With HSE06, we obtain for Ba2CaSe3 in P-3m1 an average volume per atom of 32.8 Å³ per atom.